| crystal | case | functional | remark | C_Q(⁶⁷Zn) [MHz] |
|---|---|---|---|---|
| a-InGaZnO4 (cooling rate 270 K/ps) | Zn atom (bonded to 3 O; to 4 O without the defect; 2.52 Å from the defect) at an O vacancy holding one H (charge -1; as H on metal; the missing O was bonded to 1 In, 1 Ga and 2 Zn; nearest metals Ga at 1.9 Å, Zn at 2.4 Å, Zn at 2.5 Å, In at 2.9 Å and Ga at 3.4 Å) | LAK on r2SCAN geometries | such values missed their lab check; a learned potential made the glass; it may ionize in a larger cell; metals trap two of the electrons, and in HSE06 such forms are almost never as stable as charge +1 | 50.0 |